DFT results

optB88-vdW gives a neutral lithium interstitial (Li_i) in ordered Sn0.3125Ge0.625Si0.0625 (P3m1) (supercell size: 48 atoms, reference: pure elements) (remark: doubtful: it includes the strain energy of another functional's geometry) a defect formation enthalpy ΔHf of -0.08 eV.